Computed values

- rhodium aluminide (RhAl) (Pm-3m, #221), vacancy-assisted Si migration, Si substituting for Rh together with an Rh vacancy as the initial state, whose lowest-energy solute-vacancy complex places Si on an Al site: optB86b-vdW on r²SCAN geometries (remark: not checked against measurements; a lower resting form in this method isn't counted; an upper bound; activation energies built on it missed their lab check) migration barrier (in all three dimensions) 2.74 eV, top of the highest hop in which the guest moves (above the lowest guest-vacancy pair) 0.72 eV